Simulation summary

[r²SCAN+rVV10] short-circuited Mo(110)/wurtzite Al₀.₆₇Sc₀.₃₃N(0001)/Mo(110) capacitor, 8 cation planes thick, ordered alloy with zigzag chains of the rarer cation, bcc Mo strained to fit the film, abrupt single-domain model, with Pt in place of the metal of the electrode's first plane at its top interface, at the top electrode (remark: this method missed its lab check; an electrode reconstructed; includes any change in the interface's bonding): n-type SBH difference between polarization states (away from minus toward the electrode) = 0.28 eV, effective screening length of the metal–ferroelectric interface = 0.012 angstrom
[PBEsol with a finer k-mesh on r²SCAN+rVV10 geometries] FE PbZr₀.₅Ti₀.₅O₃ (tetragonal, P4mm, (001) orientation) between the Ni-terminated faces of two NiAl(001) electrodes shorted together, 16 cation planes thick, ending in (Zr,Ti)O2 below and PbO above, ordered alloy, CsCl-type NiAl strained to fit the film, abrupt single-domain model, at the top electrode (remark: the same calculation in r2SCAN+rVV10 missed its lab check; carriers spilled into the film in r2SCAN+rVV10, so barriers and fields reflect a pinned band edge, not the interface; includes any change in the interface's bonding): n-type SBH difference between polarization states (away from minus toward the electrode) = 0.88 eV
[spin-polarized r²SCAN+rVV10 on geometries relaxed without spin] (001)-oriented polar orthorhombic Hf₀.₅Zr₀.₅O₂ (space group Pca2_1) between short-circuited (110)-oriented molybdenum electrodes, 8 cation planes thick, ordered alloy, bcc Mo strained to fit the film, abrupt single-domain model, polarization counted from cubic fluorite, with W in place of all the outermost cations and 1 O added for each outermost cation at its top interface, at the bottom electrode (remark: the same calculation in r2SCAN+rVV10 missed its lab check; includes any change in the interface's bonding): n-type SBH difference between polarization states (away from minus toward the electrode) = 0.14 eV
[PBEsol on r²SCAN+rVV10 geometries] (111)-oriented polar orthorhombic Hf₀.₅Zr₀.₅O₂ (space group Pca2_1) between short-circuited (0001)-oriented ruthenium electrodes, 6 cation planes thick, ordered alloy, hcp Ru strained to fit the film, abrupt single-domain model, polarization counted from cubic fluorite, with Sc in place of all the outermost cations and 1/2 O removed for each outermost cation at its top interface, at the bottom electrode (remark: the same calculation in r2SCAN+rVV10 missed its lab check; includes any change in the interface's bonding): n-type SBH difference between polarization states (away from minus toward the electrode) = -0.16 eV